DFT results

r2SCAN+rVV10 gives monoclinic Np2NaRb3Se6 (space group C2/m, #12) a mean energy of the filled selenium 4p states measured from the valence band edge of -1.39 eV. DFT (r2SCAN) gives LaCuSnSe3 (space group Pnma) a mean energy of the filled tin 5s states measured from the valence band edge of -5.76 eV, a 5p orbital population per Sn atom (occupied states) of 1.7, a 4p orbital population per Se atom (occupied states) of 4.6 and a mean energy of the filled selenium 4p states measured from the valence band edge of -2.87 eV.